First-principles data

DFT-PBE predicts that a two-dimensional crystal of Sb2Se2Te has a lowest optical phonon at the zone centre (negative if imaginary) of 51.24 cm⁻¹.
MACE-MPA-0 (machine-learned potential) gives ordered Cd0.5Hg0.5S0.5Se0.5 (P3m1, No. 156) a lowest optical phonon at the zone centre (negative if imaginary) of 28.69 cm⁻¹.
DFT (LDA) gives YSeH (P-6m2) (+2.4% uniaxial strain along [11-20], other dimensions held) a lowest optical phonon at the zone centre (negative if imaginary) of 187.7 cm⁻¹.
DFT-PBEsol predicts that ZrSiGe2 (P-4m2) has a lowest optical phonon at the zone centre (negative if imaginary) of -39.02 cm⁻¹.
PET-MAD-S 1.6 (machine-learned potential) predicts that Li4SrSe2Cl2 (P4/mmm, No. 123) has a lowest optical phonon at the zone centre (negative if imaginary) of 27.24 cm⁻¹.
SevenNet-l3i5 (machine-learned potential) predicts that Pb3Hf2ZrO9 (P4/mmm, No. 123) has a lowest optical phonon at the zone centre (negative if imaginary) of -119.6 cm⁻¹.
CHGNet 0.3.0 (machine-learned potential) gives SnSi7 (Amm2) (-2% biaxial strain in the (001) plane) a lowest optical phonon at the zone centre (negative if imaginary) of 43.71 cm⁻¹.
PBE+D3(BJ) predicts that AlBNP (P-6m2) has a lowest optical phonon at the zone centre (negative if imaginary) of 51.72 cm⁻¹.
PET-OMAD-S+D3(BJ) (machine-learned potential) predicts that RbSrI3 (Pnma, No. 62) (remark: doubtful: it relaxed to a cell whose proportions differ from the given one's by over 8%) has a lowest optical phonon at the zone centre (negative if imaginary) of 19.55 cm⁻¹.
DFT-PBE gives CoAgSn2 (P-3m1, No. 164) a lowest optical phonon at the zone centre (negative if imaginary) of 100.7 cm⁻¹.
DFT-PBEsol predicts that 4H-germanium (P6_3/mmc, No. 194) (under biaxial strain of -1% in the (0001) plane) has a lowest optical phonon at the zone centre (negative if imaginary) of 46.70 cm⁻¹.
DFT (LDA) gives titanium orthosilicate (Cmmm, No. 65) a lowest optical phonon at the zone centre (negative if imaginary) of 115.9 cm⁻¹.
DFT-PBEsol gives Pb3S2Se (P-3m1, No. 164) a lowest optical phonon at the zone centre (negative if imaginary) of 29.66 cm⁻¹.
SevenNet-0 (machine-learned potential) gives ordered AlAs0.5P0.5 (P3m1, No. 156) (under biaxial strain of +3% in the (10-10) plane) a lowest optical phonon at the zone centre (negative if imaginary) of 101.7 cm⁻¹.
PET-OMAD-S (machine-learned potential) gives magnesium germanium nitride (R3m, No. 160) a lowest optical phonon at the zone centre (negative if imaginary) of 124.5 cm⁻¹.
DFT-PBEsol predicts that ordered TiSi0.5Ge0.5 (P-6m2, No. 187) (under biaxial strain of -0.8% in the (0001) plane) has a lowest optical phonon at the zone centre (negative if imaginary) of 177.2 cm⁻¹.